* Au₂RuO₅ (#14): r²SCAN+rVV10 density ρ 9.95 g/cm³, ΔE vs. competing phases 54 meV per atom, cohesive energy of the solid 4.09 eV/atom, DOS at the Fermi level 0.12 per eV per atom
* GdV (P4/nmm): DFT-r2SCAN density ρ 7.28 g/cm³, ΔE vs. competing phases 182 meV per atom, cohesive energy of the solid 4.16 eV/atom, DOS at the Fermi level 0.92 per eV per atom